## Ba2BiSbO6 (space group R-3)
r2SCAN, at 0 K, by one route results
Ps: 0 μC/cm2

## monoclinic Ba2BiTaO6
r2SCAN, at 0 K, by one route results
Ps: 0 μC/cm2